DFT results

At the r²SCAN-L level, Ni7B3 (P63mc) shows a density of states within about 0.4 eV of the Fermi energy of 0.593 states/eV per atom.
At the r²SCAN+SOC level, a neutral Ti vacancy (7-fold site) in Zr3Ti4NiSi8 (Pm) (32-atom cell) shows a density of states within about 0.4 eV of the Fermi energy of 0.493 states/eV per atom.
At the PBEsol level, a Cl substitutional on N in tetragonal MoTaN (P4/nmm) (1 in 8) shows a density of states within about 0.4 eV of the Fermi energy of 0.336 states/eV per atom.
At the PBEsol level, a Pt substitutional on Pd in tetragonal Cu9Pd2Rh (P4/mmm) (1 in 8) shows a density of states within about 0.4 eV of the Fermi energy of 0.608 states/eV per atom.